First-principles data

| Compound | System | Functional | Remark | O-O bond length [Å] | Highest harmonic wavenumber of the defect's atoms, with the host held [cm-1] | Mean Bader charge of that O [e] |
|---|---|---|---|---|---|---|
| molecular O2 at an interstitial site in a-InGaZnO4 | charge 0, as a triplet O2 molecule, with O bonded to In at 2.62 Å, and O bonded to no metal | r2SCAN meta-GGA | a learned potential made the glass | 1.209 | 1550 | -0.06 |